Calculations on CsTlY₂Se₄ [#187] with DFT-PBEsol yield a lowest zone-centre optic mode frequency (negative when imaginary) of 37.44 1/cm, a mean high-frequency relative permittivity of 7.002, an average lattice thermal conductivity at 300 K of 1.513 W/(m K), a 300 K lattice thermal conductivity (LTC) transverse to the c axis of 1.823 W/(m K), a c-axis component of the lattice thermal conductivity tensor at 300 K of 0.895 W/(m K) and a direction-averaged lattice contribution to the thermal conductivity at 300 K with every element isotopically pure of 1.519 W/(m K).
Calculations on β-ZrMo₂O₈ (+2% uniaxial strain along [100]) with r2SCAN+SOC yield a calculated E_gap of 3.32 eV.
Calculations on ZrTiPd [P4/nmm] (-1.6% biaxial strain in the (001) plane) with MACE-MPA-0 (machine-learned potential) yield an E_strain of 2.752 meV/atom and a direction-averaged in-plane stress σ_ip (positive for tension) of -1.556 GPa.
Calculations on NaAgCdS₂ [#156] with PET-OMat-S (machine-learned potential) yield a K_0 of 33 GPa.
Calculations on ZrS3 [P21/m] (+2.25% uniaxial strain along [100]) with MACE-MPA-0+D3(BJ) (machine-learned potential) yield a volume of 21.1 A^3/atom.
With PET-MAD-S 1.6 (machine-learned potential), we obtain for KTlH₂Cl₄ [#97] a heat of formation of -1.16 eV atom⁻¹.
With DFT-r2SCAN, we obtain for PbSiO3 [Pm-3m] (-4.5% biaxial strain in the (001) plane, other dimensions held) a low-frequency dielectric constant of 52.0.
With PET-OMAD-S (machine-learned potential), we obtain for ZrZnIn [#194] a heat of formation of -0.21 eV atom⁻¹.
Calculations on ordered Zr₀.₂₅Ti₀.₇₅C [#221] with DFT-r2SCAN yield a N(E) within ~0.2 eV of E_F of 0.119 states/eV per atom.
With TASK, we obtain for Li₂Tl₂STe₃ [#5] a calculated smallest valence-to-conduction band gap at the same k-point of 1.386 eV.
With DFT-PBEsol, we obtain for HfPb₂GeO₈ [#71] a heat of formation of -1.68 eV atom⁻¹.
With HISS+SOC, we obtain for TiTa2W [P4/mmm] a volume of 17.3 A^3/atom.
Calculations on NiRhF₆ [#148] (-2.4% biaxial strain in the (0001) plane) with PET-OMat-S (machine-learned potential) (remark: without LO-TO splitting) yield an ω_max(Γ) of 591 1/cm.
Calculations on BeCdHgTe3 [P3m1] with DFT-r2SCAN yield a heat of formation of -0.33 eV atom⁻¹.
Experimentally, unstrained SnSe2 (CdI2 type (C6), P-3m1) has a smallest direct gap of 1.62 eV (direct transition, optical absorption). Calculations on CdI2-type SnSe₂ (-1.5% biaxial strain in the (0001) plane) with evGW0@r2SCAN yield a calculated smallest valence-to-conduction band gap at the same k-point of 2.001 eV.
Calculations on Tl₃SO₄F [#215] with DFT-r2SCAN yield a harmonic average of the effective mass of holes over crystal directions of 0.979 mₑ.
Calculations on Hg₂Cd₄SeTe₅ [#156] with Stillinger-Weber (force field) yield a C44 of 16.98 GPa, a Poisson's ratio (Hill) of 0.313, a polycrystalline longitudinal elastic wave velocity v_l of 3.232 km/s, a transverse acoustic velocity v_T in polycrystalline form of 1.687 km/s and an elastic-constant Debye temperature T_D of 175.4 K.
Calculations on TaHfMo₂P₄ [#38] (on the lattice of TaNbMo2P4) with r2SCAN+SOC yield a N(E) within ~0.2 eV of E_F of 0.281 states/eV per atom.
With SevenNet-l3i5+D3(BJ) (machine-learned potential), we obtain for ordered Ga₀.₅Al₀.₅N [#156] (+2.4% biaxial strain in the (10-10) plane, other dimensions held) an E_strain of 16.86 meV/atom and a direction-averaged in-plane stress σ_ip (positive for tension) of 9.802 GPa.
Calculations on ZrTaRu [I4mm] with DFT-r2SCAN yield a heat of formation of -0.41 eV atom⁻¹.
Calculations on NaGaSTe [Cc] with PET-MAD-S 1.6+D3(BJ) (machine-learned potential) yield a heat of formation of -0.96 eV atom⁻¹.
With DFT-r2SCAN, we obtain for Ti4AuAg [P4/mmm] a heat of formation of -0.22 eV atom⁻¹.
With PET-OMat-S+D3(BJ) (machine-learned potential), we obtain for Al₃P₂As [#115] (at 1 GPa) a volume of 20.8 A^3/atom.
Calculations on NiAs-type NbS with DFT-PBEsol yield an intrinsic resistivity at 300 K of 34.2 μΩ·cm.